Task: estimate the rMS-RPBEl result for ZrTiVO (Immm).
Answer: average volume per atom 14 Å³ per atom